ordered NbSe₀.₅S₀.₅ [Pmm2] | WC (remark: doubtful: it includes the strain energy of another functional's geometry) | E_mix (ref. NbS and NbSe, both P-6m2) -9.372 meV atom⁻¹